| Compound | Space group | Case | Method | Remark | Result |
|---|---|---|---|---|---|
| reaction Zr(C2H5)CpCl2* + H* → ZrCpCl2* + C2H6* on Al-terminated D023-ZrAl3(110) | - | - | harmonic transition-state theory on RPBE//rev-vdW-DF2 | the barrier may be far too high, as the path may not begin at the reactant's lowest pose; the path may not begin at the reactant's pose | log10 of the reverse reaction rate per site in s⁻¹ at unit coverages and 300 °C -4.9 |
| zinc-blende gallium(III) arsenide | - | N substituting for As complexed with a vacancy on the As sublattice (N$_\text{As}$–V$_\text{As}$), total magnetic moment 0 μB for q = +1 and 1 μB for q = 0 | hybrid DFT (HSE06) | one charge is never the lowest (negative U); from an extrapolated curve; such barriers missed their lab check, and real ones can be far lower | electron capture barrier E$_b$ (classical, CCD, initial charge state q = +1) 0.00 eV |
| hafnon (hafnium orthosilicate) | - | P substituting for Si complexed with a vacancy on the Si sublattice (P$_\text{Si}$–V$_\text{Si}$), charge 0, spin 1/2, about C1 symmetry, nucleus: Hf with 8 O at 1.96 to 2.41 Å, 3.18 Å from the atom with the most spin | PBEsol on HSE06 geometries | - | spin density integrated over the atom's Voronoi cell -0.001 electrons |
| decomposition of surface-bound RhH(CO)$_4$ to surface-bound Rh(CO)$_4$ and H on Rh(111) with 7.9 coadsorbed O atoms per nm² | - | in-plane cell area 1.01 nm² | r2SCAN+rVV10//rev-vdW-DF2 | the same calculation in rev-vdW-DF2 missed its lab check on clean surfaces' barriers; a ligand is bound by another atom than usual; the layer rearranges into a higher form than its reference, and a lower one may exist; an adsorbed state may be short-lived; it may split as it lands; the search may have missed a lower arrangement of the layer; the saddle is mainly another motion than the bond's breaking; the slab's lower magnetic state isn't used | reaction barrier measured from the adsorbed reactant 0.20 eV |
| AlN(0001), with three F for every four top Al atoms | - | surface Al atom (bonded to F and 3 N; 1.7 Å below the adsorbate-free surface's top heavy atom; one of 3 alike) beside intact adsorbed pyridine, coverage 1.00 per nm² | r2SCAN ΔSCF on r2SCAN+rVV10 geometries | its lab check passed, but had no case like this; the slab has an unscreened polarization field; the slab's own field lowers the top's lines by roughly 0.55 eV against the substrate's; its calibration, in a metal, may not carry over; a bond of the surface opens | Al 2p3/2 BE (vs. E$_{vac}$ of the adsorbate-free surface, one-point calibration to experiment) 79.75 eV |
| amorphous oxide with a metal composition of In:Ga:Zn = 2:3:1 | - | O atom (bonded to 1 In, 1 Ga and 1 Zn; 3.94 Å from the defect) at an O vacancy (charge 0; the missing O was bonded to 1 In and 2 Ga; nearest metals Ga at 1.7 Å, Ga at 1.8 Å, In at 2.6 Å, In at 3.2 Å and Zn at 3.5 Å) | HSE06 on r2SCAN geometries | such values missed their lab check; a learned potential made the glass | nuclear quadrupole coupling constant C_Q of ¹⁷O -4.15 MHz |
| lone Rh adatom on stepped Pt(111) at the B step (triangular microfacet) | - | - | r2SCAN+rVV10 | this method missed its lab check on metal adatoms; functionals disagree on its spin; the slab's magnetism may be an artefact | adsorption energy at the base of the step, with respect to an isolated atom (negative means binding) -4.935 eV |
| amorphous In-Ga mixed oxide with a molar In-to-Ga ratio of 1:1 | - | In atom (neighbours O at 2.13, 2.17, 2.25 and 2.34 Å; nearest metal Ga at 3.32 Å; 3.38 Å from the defect) with the most spin in its sphere at an O vacancy holding one H (charge 0; as H on metal; the missing O was bonded to 1 In and 2 Ga; nearest metals In at 2.1 Å, Ga at 2.1 Å, Ga at 2.2 Å, Ga at 3.1 Å and In at 3.4 Å) | DFT (r2SCAN) | not checked against measurements; a learned potential made the glass; this method's Ga and In couplings were 30 to 70% too small in two measured radicals; the isotropic part lacks core polarization; this form is never the stable one in HSE06 | ¹¹⁵In isotropic hyperfine coupling constant 5966 MHz; smallest-magnitude principal value of the ¹¹⁵In hyperfine tensor 5879 MHz; ¹¹⁵In hyperfine coupling tensor principal component (intermediate in magnitude) 5884 MHz; largest-magnitude eigenvalue of the In-115 hyperfine matrix 6136 MHz |
| N dangling bond (backed by two Si) with S in place of the N near the interface of Si$_3$N$_4$ on Si(001) | - | in the amorphous Si$_3$N$_4$, 0.4 Å away from interface 1 | HISS | one site in one model; one charge is only metastable; the glass itself may hold the carrier; its depth differs with its charge; the same calculation in HSE06 missed its lab check | thermodynamic transition level ε(+2/0) relative to the Si valence band maximum -0.89 eV |
| solid Ni(C11H25NPS)2 (C11H25NPS has SMILES CC(C)N=P([S-])(C(C)(C)C)C(C)(C)C) | - | molecular solid crystallizing in P21/c, primitive cell containing 4 formula units | rev-vdW-DF2 | - | average Ni-S bond distance 2.392 Å; average Ni-N bond distance 1.921 Å; smallest intermolecular S–H separation 2.73 Å; smallest intermolecular C–H separation 2.82 Å; closest approach of hydrogen atoms in different molecules 2.28 Å |
| aqueous cleavage of the Si-O bond of Si(OH)-O at a corner of the cube Si8O12, whose other corners bear H (a cluster model of SiO2) by F⁻ | - | plus 3 explicit H2O, etchant conc. 1 M, proceeding associatively | LC-ωPBE-D3(BJ)/SMD//B3LYP-D4 | this method missed its lab check; the change with temperature is unreliable | log10 of the Eyring rate constant per bond (s⁻¹) at 80 °C and 1 M etchant 0.2 |
| [WOF$_4$(OH)]²⁻ dianion in the aqueous phase | - | doublet state, octahedral geometry | B3LYP-D4/C-PCM with no outer waters | - | maximum harmonic frequency ω$_{max}$ 3766 cm^-1 |
| ZnMgO$_2$ | Pmc2$_1$ | Pd interstitial (Pd$_\text{i}$), chemically ordered alloy | DFT (r2SCAN) | the spin is unsure; a lower state may be missing | number of unpaired electrons (q = +3) 1; number of unpaired electrons (q = +1) 1; number of unpaired electrons (q = 0) 0.0; local magnetic moment on the Pd atom in charge state +3, within its PAW sphere 0.54 Bohr magnetons; local magnetic moment on the Pd atom in charge state +1, within its PAW sphere 0.64 Bohr magnetons |
| bare monoclinic HfO2(001) | - | surface Hf atom (bonded to 5 O, and to N of the adsorbate; 0.6 Å below the adsorbate-free surface's top heavy atom; one of 2 alike) beside reacted Ta(NMe2)5 (split into C8H24N4Ta (on Hf and O) and C2H6N (on Hf)), coverage 0.95 per nm² | r2SCAN ΔSCF on r2SCAN+rVV10 geometries | its lab check passed, but had no case like this; the surface is metastable, as it has a lower form; includes a rearrangement of the slab; its calibration, in a metal, may not carry over; other products may be lower; less sure for a transition metal in a compound | Hf 4f7/2 BE (vs. E$_{vac}$ of the adsorbate-free surface, one-point calibration to experiment) 21.61 eV |
| amorphous oxide with a metal composition of In:Ga:Zn = 1:4:1 | - | Ga atom (bonded to 4 O; 3.37 Å from the defect) at an O vacancy (charge +2; the missing O was bonded to 3 Ga; nearest metals Ga at 2.4 Å, Ga at 2.8 Å, Ga at 2.9 Å, Ga at 3.2 Å and Ga at 3.3 Å) | DFT (r2SCAN) | not checked against measurements; a learned potential made the glass; includes a lasting rearrangement of the glass; without the cell's charged background, about 0.2 eV higher per unit of positive charge; with the core hole its sign may differ | initial-state chemical shift of the Ga 1s binding energy from its mean in the defect-free film -0.24 eV; change in the atom's initial-state Ga 1s binding energy on introducing the defect -0.09 eV |
| palladium silicide | P-62m | Sn substituting for Pd (Sn$_\text{Pd}$), lowest-energy inequivalent site | DFT (r2SCAN) | - | QTAIM atomic charge q(Sn) 0.69 e; Sn magnetic moment 0 Bohr magnetons; relaxation volume 14.9 Å3; closest Sn-Pd contact 2.63 Å; closest Sn-Si contact 2.91 Å |
| the gas-phase dissociation SbMe2(tBu)⁺ → SbMe2 + tBu⁺ | - | - | ωB97M-V//ωB97X-D3(BJ) | not checked against measurements | dissociation energy at 0 K 1.21 eV |
| dangling bond of Si3≡Si• type near the Si(001)/Al$_2$O$_3$ interface | - | 0.5 Å into the Si from interface 2, the lower (001) face of Si against Al2O3, total charge 0, reaction: among the atoms of Si-Cl + H2O, a step that breaks Si-Cl, Al-O and O-H and forms Si-O, Al-Cl and O-H | DFT (r2SCAN) | one path at one site in one model; a more direct path may be much lower; not checked against measurements | TS energy vs. isolated neutral passivated site + H$_2$O(g) 0.62 eV |
| Al(CH$_3$)$_2$Cl* dissociation to Al(CH$_3$)Cl* and CH$_3$* on Al–Ir-terminated IrAl(110) with an adlayer of 3.9 Al atoms nm⁻² | - | in-plane cell area 1.02 nm² | r2SCAN+rVV10//rev-vdW-DF2 | the same calculation in rev-vdW-DF2 missed its lab check on clean surfaces' barriers; the saddle is mainly another motion than the bond's breaking; further bonds break past the saddle | energy of the activated complex relative to the reactant in the gas phase -1.45 eV |
| M-phase (P21/c) ZrO$_2$ (001) film with 6 layers of metal ions and vacuum on both sides | - | 2×1 surface cell, unpassivated surfaces, 1 Ta_Zr and 1 N_O co-doping per 54 Å² supercell, dopants in the first (outermost) cation layer | one-shot HSE06 on r2SCAN+rVV10 orbitals and geometries | not checked against measurements; the k-mesh can miss a band edge | E$_{vac}$ − E$_{VBM}$ at the surface closest to the dopants 8.13 eV; ionization energy at the surface far from the dopants 8.39 eV; electron affinity E$_{ea}$ of the film face nearer the dopant atoms 3.17 eV; far-side electron affinity 3.43 eV; theoretical bandgap (counting any surface states) 5.0 eV |
| galena (lead(II) sulfide) | - | Pd interstitial (Pd$_\text{i}$), atoms exchanged with reservoirs of the pure elements | rev-vdW-DF2 with HSE06 band edges | a lower state may be missing; not checked against measurements | formation energy (E$_F$ = E$_g$/2) 1.08 eV; preferred defect charge q with the electron chemical potential at mid-gap 0.00 e |
| Re_4 cluster on 1L-MoS$_2$ | - | minimum-energy configuration found, non-reacted with the surface | HSE06+D3(BJ)//r2SCAN+rVV10 | the same calculation in r2SCAN+rVV10 missed its lab check; rests on an intact structure that is metastable against reacting with the surface | cluster binding energy per atom with respect to atoms in vacuum (> 0 if bound) 4.02 eV |
| titanium monocarbide | Fm-3m | migration of the Cr interstitial | optB86b-vdW on r2SCAN geometries | not checked against measurements | migration barrier in all three dimensions 0.63 eV; transition-state solution energy of Cr, highest saddle, vs. elemental bulk Cr 7.22 eV |
| amorphous oxide with a metal composition of In:Ga:Zn = 3:1:1 | - | O atom (bonded to 2 In and 1 Zn at 1.92 to 2.22 Å), quenched, defect-free, sample ID 5 | r2SCAN with semicore states | such values missed their lab check; a learned potential made the glass | nuclear quadrupole coupling constant C_Q of ¹⁷O 5.44 MHz |
| an O vacancy holding one H in amorphous In-Ga-Sn oxide (In:Ga:Sn = 1:1:1) | - | charge 0, with H bonded to Ga at 1.64 Å, In at 2.19 Å, and 2.47 Å from the nearest O | DFT (r2SCAN) | a learned potential made the glass | net charge on H by Bader partitioning -0.45 e |
| niobium diboride | P6/mmm | Ni substituting for Nb (Ni$_\text{Nb}$) | PBEsol on r2SCAN geometries | not checked against measurements | heat of solution of nickel (references: bulk Ni and bulk Nb) 2.07 eV |
| titanium disilicide | Cmcm | solute W atoms, chemical potentials bounded by the elemental phases or spontaneous vacancy formation, competing compounds not considered | optB86b-vdW on r2SCAN geometries | the same calculation in r2SCAN missed its lab check; this route is in doubt | Ti-rich equilibrium activation enthalpy of diffusion via V_Ti, with its most stable site as the zero of energy 8.71 eV; equilibrium activation energy Q for diffusion via Ti vacancies in the Si-rich limit, measured from its lowest-energy site 6.11 eV |
| Al | Fm-3m | randomly placed Sn atoms on Al sites, 25.0 per 100 lattice sites | DFT (PBEsol) | the lattice partly rebuilt itself on relaxing; a cell changed shape, which a film might not allow | typical Sn–Sn NN distance 3.10 Å; typical d$_{NN}$(Sn→Al) 2.88 Å; typical Al–Al NN distance 2.75 Å |
| polar tetragonal (P4mm) PbTiO$_3$(001) slab between the (001) faces of two short-circuited rhodium electrodes | - | 16 cation planes, TiO$_2$/PbO terminated (bottom/top), fcc Rh electrodes strained to the film, abrupt monodomain model | r2SCAN+rVV10 | not checked against measurements | excess energy of the P↑ state over the P↓ state -0.85 J m⁻² |
| amorphous In-Zn mixed oxide with a molar In-to-Zn ratio of 5:1 | - | In atom (bonded to 6 O; 3.62 Å from the defect) at an O vacancy with one H 2.1 Å away (charge -1; as H on metal; the missing O was bonded to 3 In; the metals nearest to the vacant site are In at 1.7 Å, In at 1.8 Å, In at 2.2 Å, In at 3.6 Å and In at 3.9 Å) | DFT (r2SCAN) | such values missed their lab check, which had only other elements; a learned potential made the glass; the structure isn't a minimum in HSE06; metals trap two of the electrons, and in HSE06 such forms are almost never as stable as charge +1; the sign means little, as η is near 1 | ¹¹⁵In C_Q -219 MHz; quadrupolar asymmetry 0.93 |
| bare (110) face of InAs | - | surface As atom (bonded to 3 In, and to W of the adsorbate; 0.4 Å below the adsorbate-free surface's top heavy atom) beside the adsorbed product of the step WF6 → WF5* + F*, adsorbate coverage of 0.64 per nm² | r2SCAN on r2SCAN+rVV10 geometries | the product may have lower forms | Q$_{Bader}$ of As (ground state) -0.79 e |
| amorphous Al2O3 on β-Ga2O3(-201) | - | O vacancy (charge +2; 1.9 Å into the amorphous Al2O3 from the interface; nearest its centre are O at 1.4 Å, Al at 1.7 Å and O at 1.7 Å) in a stack | PBEsol on HSE06 geometries | atoms' shifts narrowly missed their lab check; one small model of the interface; the glass has partly ordered | change in initial-state O 1s binding energy caused by the defect at one atom 1.4 Å from its centre 1.02 eV; change in initial-state Al 2p binding energy caused by the defect at one atom 1.7 Å from its centre 0.96 eV; change in initial-state O 1s binding energy caused by the defect at one atom 1.7 Å from its centre 1.67 eV; change in initial-state Al 2p binding energy caused by the defect at one atom 1.9 Å from its centre 0.64 eV; change in initial-state Al 2p binding energy caused by the defect at one atom 2.0 Å from its centre 0.74 eV; change in initial-state O 1s binding energy caused by the defect at one atom 2.1 Å from its centre 1.25 eV |